Formula & System & Method & Remark & Surface excess energy per unit area relative to the parent crystal, averaged over both sides [J/m^2] & Relative energy with the bulk monoclinic (P21/c) phase set to zero [meV per cation] \\
\hline
vacuum-separated HfO2 (011) slab containing 8 cation planes and constructed from the non-centrosymmetric orthorhombic structure (space group Pca2_1) & c as the polar axis, unpassivated & HSE06 on r2SCAN+rVV10 geometries & not checked against measurements; includes the effect of the field from its faces' net charge; it may have no barrier to the lower form; only metastable & 1.723 & 571.7 \\